{"compound": "a rearranged form of bare β-Ga2O3(010), after adsorbing 15.3 HCl per nm²", "system": "1.37 nm² cell", "method": "RPBE//r²SCAN+rVV10", "remark": "a rebuilt layer, which a real surface needn't reach", "vacuum level offset between the modified and unmodified surfaces (modified minus unmodified), referenced to the bulk-like region of the slab [eV]": -0.35}
{"compound": "CH3C(CH3)C(CH3)CH3 adsorbed on Ru/Si-terminated CsCl-type RuSi(110)", "method": "detailed balance with unit sticking on r²SCAN+rVV10//rev-vdW-DF2", "remark": "the same calculation in rev-vdW-DF2 missed its lab check on binding energies", "lg(k_des/s⁻¹) at T = 200 °C": 10.0, "lg(k_des/s⁻¹) at T = 300 °C": 11.6, "lg(k_des/s⁻¹) at T = 400 °C": 12.6}
{"compound": "Yb-doped polar orthorhombic ZrO2 (Pca2₁) with Yb on 6.25% of cation sites and charge-compensating vacancies on 1.56% of O sites", "system": "mechanically free, single Zr30Yb2O63 SQS, monodomain, long axis as 1, polarization as 3, sign of P taken from the fluorite reference", "method": "r²SCAN+rVV10", "remark": "not checked against measurements", "stiffness tensor element c44 [GPa]": 82, "stiffness tensor element c55 [GPa]": 78, "stiffness tensor element c66 [GPa]": 112}
{"compound": "Al adatom on Al-terminated Cmmm Al2Ti(001)", "system": "ideal cleavage, energetically preferred termination, b > a", "method": "DFT (PBEsol)", "remark": "not checked against measurements; this ideal face wouldn't be stable in equilibrium", "effective formation energy with chemical potentials set by the stoichiometric bulk crystal at 300 °C [eV]": 0.10}